Simulation summary

According to r2SCAN, Ta6NbRu3 (P2_1/m) has an average Bader volume per Ta atom of 15.5 Å^3, an average Bader volume per Nb atom of 15.7 Å^3 and an average Bader volume per Ru atom of 18.9 Å^3. According to r2SCAN, BiInAl2S6 (C2/c) has an average Bader volume per Bi atom of 21.6 Å^3, an average Bader volume per In atom of 15.6 Å^3, an average Bader volume per Al atom of 5.4 Å^3 and an average Bader volume per S atom of 30.5 Å^3.